DFT results

r²SCAN gives AuAg<sub>2</sub>MnS<sub>4</sub> (space group I-42m) (+1% biaxial strain in the (001) plane) a magnetic moment of 0.26 μB/atom.
LDA gives Pd<sub>3</sub>Rh (space group I4/mmm) a magnetic moment of 0.00 μB/atom.
LDA gives Sn<sub>2</sub>Mn<sub>2</sub>Ca (space group I4/mmm) a magnetic moment of 0.00 μB/atom.
PBEsol+SOC gives NiPd<sub>2</sub> (space group I4/mmm) a magnetic moment of 0.48 μB/atom.
rVV10 gives WHfV<sub>2</sub>S<sub>8</sub> (space group Pmm2) (on the lattice of V2TiWS8) a magnetic moment of 0.12 μB/atom.
PBEsol gives Mn3Pt (space group R-3m) a magnetic moment of 0.40 μB/atom.
PBEsol+SOC predicts that AgCrSe<sub>4</sub> (space group P2/m) has a magnetic moment of 0.00 μB/atom.
r²SCAN predicts that NaReCl6 (space group R-3) has a magnetic moment of 0.25 μB/atom.
vdW-DF gives Ag2CoSnS4 (space group I-42m) (+1.6% biaxial strain in the (100) plane, other dimensions held) a magnetic moment of 0.00 μB/atom.
PBEsol gives CoBa<sub>2</sub>O<sub>3</sub> (space group Immm) a magnetic moment of 0.25 μB/atom.
mTASK gives Gadox (Gd<sub>2</sub>O<sub>2</sub>S) a magnetic moment of 2.80 μB/atom.
HSE06 gives Mn<sub>2</sub>OSe (space group I-42d) (remark: not the ground state) a magnetic moment of 2.50 μB/atom.
PBEsol+SOC gives FeWB4 (space group Immm) a magnetic moment of 0.41 μB/atom.
r²SCAN gives NiLu (space group Pm-3m) (on the lattice of ScNi) a magnetic moment of 0.00 μB/atom.
WC gives L12 Ni<sub>3</sub>Cr (+2% uniaxial strain along [001], other dimensions held) a magnetic moment of 0.55 μB/atom.
SCAN predicts that TiTe<sub>3</sub> (space group P4/mmm) has a magnetic moment of 0.50 μB/atom.
rev-vdW-DF2 predicts that ordered VSe<sub>0.25</sub>S<sub>1.75</sub> (space group R3m) has a magnetic moment of 0.22 μB/atom.
BLYP predicts that InNiBi (space group F-43m) (on the lattice of InNiSb) has a magnetic moment of 0.00 μB/atom.
LDA gives tetragonal perovskite RuSrO<sub>3</sub> (space group I4/mcm) (+2% uniaxial strain along [001]) a magnetic moment of 0.25 μB/atom. When unstrained RuSrO3 (orthorhombic perovskite, Pnma) is measured, the saturation moment per atom is 0.28 μB.
LDA predicts that Ag<sub>2</sub>NiIr<sub>2</sub> (space group R-3m) has a magnetic moment of 0.03 μB/atom.
r²SCAN predicts that FeMnSi<sub>8</sub> (space group Cmmm) has a magnetic moment of 0.16 μB/atom.
r2SCAN+rVV10 predicts that Fe<sub>2</sub>Sr<sub>2</sub>OS<sub>2</sub>F<sub>2</sub> (space group I4/mmm) has a magnetic moment of 0.89 μB/atom.
r²SCAN predicts that CdMnSr<sub>2</sub>O<sub>2</sub>Se<sub>2</sub> (space group Cm) has a magnetic moment of 0.00 μB/atom.
PBEsol predicts that Ca2Au2CoNiP4 (space group C222) (remark: doubtful: the cell isn't fully relaxed) has a magnetic moment of 0.00 μB/atom.
HSE06 predicts that Pt<sub>2</sub>PdFe (space group P4/mmm) (-1.5% uniaxial strain along [110]) has a magnetic moment of 1.26 μB/atom.
r²SCAN predicts that Cs2LiMoF6 (space group Fm-3m) has a magnetic moment of 0.30 μB/atom.
HSE12s gives Na2AuCoO4 (space group Cm) a magnetic moment of 0.00 μB/atom.
PBEsol predicts that FeCrW<sub>2</sub> (space group Fm-3m) (on the lattice of Ta2CrFe) has a magnetic moment of 0.44 μB/atom.
LDA gives CuFe<sub>2</sub>MnN (space group P4/mmm) a magnetic moment of 1.20 μB/atom.
optPBE-vdW gives CoRu<sub>2</sub> (space group P6<sub>3</sub>/mmc) a magnetic moment of 0.43 μB/atom.
HSE06 predicts that CoPt2Cu3 (space group Cmcm) has a magnetic moment of 0.39 μB/atom.
PBEsol+SOC gives MnScAsO (space group P4/nmm) (+1% biaxial strain in the (001) plane) a magnetic moment of 0.45 μB/atom.